DFT results

β-tridymite-type beryllium fluoride / hybrid DFT (HSE06) / calculated bandgap 9.92 eV
Sc5Ti3Rh2Cd2 (F-43m, No. 216), spin-unpolarized / DFT (r2SCAN) / mass density 5.52 g/cm^3 / E_coh per atom 4.25 eV atom⁻¹ / electronic density of states at the Fermi level N(E_F) 1.28 per eV per atom
Rb2HgSe (Fm-3m) / r²SCAN+rVV10 / enthalpy of formation -0.92 eV atom⁻¹
YNi9Si4 (I4/mcm) / DFT (r2SCAN) / calculated bandgap 0.00 eV
MgAu6Sb (Fm-3m, No. 225) / r²SCAN+rVV10 / mass density 15.19 g/cm^3 / E_coh per atom 3.52 eV atom⁻¹ / electronic density of states at the Fermi level N(E_F) 0.277 per eV per atom
Ba2TaO3N (Cmcm) / DFT (r2SCAN) / enthalpy of formation -2.75 eV atom⁻¹
TaI4Br (P4/n, No. 85) / hybrid DFT (HSE06) / calculated smallest valence-to-conduction band separation at the same k-point 2.12 eV
Be3BC (R-3m, No. 166) / DFT (r2SCAN) / net spin moment 0.00 μB per atom
UHf4N5 (R-3m, No. 166) / DFT (r2SCAN) (remark: the magnetic order is undecided) / net spin moment 0.00 μB per atom
Rb2Zn3TeS3 (Cc, No. 9) / r²SCAN+rVV10 / enthalpy of formation -1.05 eV atom⁻¹
Ta2Ru5IrB (P4/nmm, No. 129) / DFT (r2SCAN) / G 162 GPa / modulus of elasticity 413 GPa
Li3TaS4 (P-43m) / r²SCAN+rVV10 / net spin moment 0.00 μB per atom
Zr2NiSb4 (P-4m2, No. 115) / DFT (PBE) / cell volume per atom 22.6 Å³/atom
K2TlGdO4 (R-3m) / DFT (r2SCAN) / enthalpy of formation -2.05 eV atom⁻¹
Cs2Mn4SnAs2 (I4/mmm, No. 139) / r²SCAN+rVV10 / net spin moment 0.00 μB per atom
Zn3Ga2Te2O12 (C2, No. 5) / DFT (PBE) / mass density 5.52 g/cm^3 / energy above the convex hull of competing phases 16 meV per atom / E_coh per atom 4.00 eV atom⁻¹